| formula | space group | case | method | energy of cleavage [J/m2] |
|---|---|---|---|---|
| α-silver difluoride | No. 61 | freestanding sheet, 1-layer slab | PBE+D3(BJ) | 0.54 |
| In5GaSe6 | Cm | sheet, 2 layers | r2SCAN+D3(BJ) | 0.26 |
| rhombohedral germanium monoselenide | - | freestanding sheet, N = 3 layers | rev-vdW-DF2 | 0.89 |
| ordered InSe0.5S0.5 | No. 164 | freestanding sheet, N = 4 layers | PBE+D3(BJ) | 0.31 |